Simulation summary

r²SCAN on PBEsol geometries predicts that Ru60Al15C25 as a non-crystalline solid (quenched from the melt) (remark: some light atoms bonded to each other; not fully relaxed; a learned potential made the glass) has an approximate fractional Ru character of the projected DOS at εF of 97 %, an approximate fractional Al character of the projected DOS at εF of 1 % and an approximate fractional C character of the projected DOS at εF of 2 %. r²SCAN on PBEsol geometries gives Ru54Ta36C10 as a non-crystalline solid (quenched from the melt) (remark: a learned potential made the glass) an approximate fractional Ru character of the projected DOS at εF of 69 %, an approximate fractional Ta character of the projected DOS at εF of 30 % and an approximate fractional C character of the projected DOS at εF of 1 %. r²SCAN on PBEsol geometries predicts that randomly distributed substitutional As on Rh sites in metallic rhodium (Fm-3m, #225) (defect-to-lattice-site ratio 2.9:100) has an approximate percentage of the projected density of states at EF on Rh atoms of 100 % and an approximate percentage of the projected density of states at EF on As atoms of 0.0 %. r²SCAN on PBEsol geometries predicts that randomly distributed substitutional Cu on Ta sites in tantalum metal (Im-3m, #229) (defect-to-lattice-site ratio 6.0:100) has an approximate percentage of the projected density of states at EF on Ta atoms of 98 % and an approximate percentage of the projected density of states at EF on Cu atoms of 2 %. r²SCAN on PBEsol geometries gives amorphous Ru65W35 (melt-quenched) (remark: a learned potential made the glass) an approximate fractional Ru character of the projected DOS at εF of 72 % and an approximate fractional W character of the projected DOS at εF of 28 %. r²SCAN on PBEsol geometries predicts that amorphous W30Si45C25 (melt-quenched) (remark: some light atoms bonded to each other; a learned potential made the glass) has an approximate fractional W character of the projected DOS at εF of 78 %, an approximate fractional Si character of the projected DOS at εF of 14 % and an approximate fractional C character of the projected DOS at εF of 9 %. r²SCAN on PBEsol geometries gives randomly distributed substitutional I on Al sites in aluminium (Fm-3m, #225) (defect-to-lattice-site ratio 2.9:100) (remark: many defects may have changed form on relaxing; a cell changed shape, which a film might not allow) an approximate percentage of the projected density of states at EF on Al atoms of 94 % and an approximate percentage of the projected density of states at EF on I atoms of 6 %. r²SCAN on PBEsol geometries predicts that Ru54Si36O10 as a non-crystalline solid (quenched from the melt) (remark: its elements have begun to separate, so it may depend on the cell's size; a learned potential made the glass) has an approximate fractional Ru character of the projected DOS at εF of 96 %, an approximate fractional Si character of the projected DOS at εF of 3 % and an approximate fractional O character of the projected DOS at εF of 1 %. r²SCAN on PBEsol geometries gives randomly distributed substitutional Ag on Co sites in cobalt disilicide (Fm-3m, #225) (Co-site fraction 9%, overall site fraction 2.9/100) an approximate percentage of the projected density of states at EF on Co atoms of 74 %, an approximate percentage of the projected density of states at EF on Si atoms of 23 % and an approximate percentage of the projected density of states at EF on Ag atoms of 3 %. r²SCAN on PBEsol geometries predicts that Ru54Mo36N10 as a non-crystalline solid (quenched from the melt) (remark: a learned potential made the glass) has an approximate fractional Ru character of the projected DOS at εF of 64 %, an approximate fractional Mo character of the projected DOS at εF of 35 % and an approximate fractional N character of the projected DOS at εF of 1 %. r²SCAN on PBEsol geometries predicts that randomly distributed substitutional Ge on Ru sites in ruthenium metal (P63/mmc, #194) (defect-to-lattice-site ratio 12.0:100) has an approximate percentage of the projected density of states at EF on Ru atoms of 98 % and an approximate percentage of the projected density of states at EF on Ge atoms of 2 %. r²SCAN on PBEsol geometries predicts that randomly distributed substitutional Hf on Ir sites in iridium (Fm-3m, #225) (defect-to-lattice-site ratio 2.9:100) has an approximate percentage of the projected density of states at EF on Ir atoms of 99 % and an approximate percentage of the projected density of states at EF on Hf atoms of 1 %. r²SCAN on PBEsol geometries gives randomly placed Ru atoms on W sites in W (Im-3m) (12.0 per 100 lattice sites) an approximate percentage of the projected density of states at EF on W atoms of 76 % and an approximate percentage of the projected density of states at EF on Ru atoms of 24 %. r²SCAN on PBEsol geometries gives randomly distributed substitutional Ag on Ni sites in nickel monosilicide (Pnma, #62) (Ni-site fraction 24%, overall site fraction 12.0/100) an approximate percentage of the projected density of states at EF on Ni atoms of 68 %, an approximate percentage of the projected density of states at EF on Si atoms of 23 % and an approximate percentage of the projected density of states at EF on Ag atoms of 9 %. r²SCAN on PBEsol geometries predicts that randomly distributed substitutional Hf on Sc sites in scandium trialuminide (Pm-3m, #221) (Sc-site fraction 12%, overall site fraction 2.9/100) has an approximate percentage of the projected density of states at EF on Sc atoms of 64 %, an approximate percentage of the projected density of states at EF on Al atoms of 28 % and an approximate percentage of the projected density of states at EF on Hf atoms of 8 %. r²SCAN on PBEsol geometries gives randomly distributed substitutional Cl on Al sites in titanium trialuminide (I4/mmm, #139) (D0₂₂ structure, 6.2 defects per 100 lattice sites, i.e. 8% of the Al sublattice) an approximate percentage of the projected density of states at EF on Ti atoms of 86 %, an approximate percentage of the projected density of states at EF on Al atoms of 11 % and an approximate percentage of the projected density of states at EF on Cl atoms of 4 %.